DFT results

* Ti₂CN (#59), (010)-oriented surface, t_film = 6.4 Å: r2SCAN meta-GGA N(E) within ~0.2 eV of EF 0.282 states/eV per atom
* Cu₂Al₃, (0001)-oriented film, thickness ≈ 10 Å, Ir substituted for the outermost Al: DFT (PBE) N(E) within ~0.2 eV of EF 0.586 states/eV per atom
* GaHg (#198), (001)-oriented surface, t_film = 8.6 Å: DFT (PBE) (remark: doubtful) N(E) within ~0.2 eV of EF 0.276 states/eV per atom
* PtSTe (#156), (112̄0)-oriented surface, t_film = 9.6 Å: PBE+rVV10L N(E) within ~0.2 eV of EF 0.420 states/eV per atom
* MoReSe₄ (#8), ultrathin sheet, number of layers: 1: optB88-vdW N(E) within ~0.2 eV of EF 0.428 states/eV per atom
* D024 HfPd₃, (0001)-oriented surface, t_film = 11.6 Å: DFT (PBE) (remark: doubtful) N(E) within ~0.2 eV of EF 0.222 states/eV per atom
* WO₂, (100)-oriented film, thickness: approx. 10 Å: r2SCAN meta-GGA N(E) within ~0.2 eV of EF 0.378 states/eV per atom
* Sr₄In₂PN (#38), (010)-oriented surface, t_film = 5.9 Å: DFT (PBE) N(E) within ~0.2 eV of EF 0.684 states/eV per atom
* Au₂AlSn (#187), (112̄0)-oriented surface, t_film = 8.2 Å: DFT-LDA N(E) within ~0.2 eV of EF 0.338 states/eV per atom
* ordered W₀.₈Mo₀.₂ (#69): r2SCAN meta-GGA N(E) within ~0.2 eV of EF 0.417 states/eV per atom
* TaAl (P4/mmm), (110) surface, 11.9 Å film: DFT (PBEsol) N(E) within ~0.2 eV of EF 0.554 states/eV per atom
* Zr₂CN (#166), (112̄0)-oriented surface, t_film = 8.2 Å: r2SCAN meta-GGA N(E) within ~0.2 eV of EF 0.249 states/eV per atom